AlN, Zn_Al-Zr_Al, q = +1, S = 1/2, approximate Cs symmetry | DD-PBE0 on HSE06 geometries | net spin on all the Al atoms: 0.00 electrons | net spin on all the N atoms: 0.95 electrons | net spin on all the Zn atoms: 0.05 electrons | net spin on all the Zr atoms: 0.00 electrons
theta-Al2O3 (C2/m), Mg on Al's site next to Mg on Al's site, charge 0, spin 1, on the Al site with 6 O at a mean 1.93 Å and the Al site with 6 O at a mean 1.93 Å, about Ci symmetry | r2SCAN on HSE06 geometries | net spin on all the Al atoms: -0.04 electrons | net spin on all the Mg atoms: -0.01 electrons | net spin on all the O atoms: 2.04 electrons